Computed values

rev-vdW-DF2//r2SCAN+rVV10 run on ZrCp(NMe2)3 adsorbed on α-cristobalite SiO2(101) with 2.4 OSiMe3 and 2.4 OH per nm², coverage 0.61 × 10¹⁴ cm⁻², molecular state (remark: not checked against measurements; distant slab atoms move, so it may depend on the cell's size; one of several forms of this termination) finished: adsorption energy (negative if bound) = -0.66 eV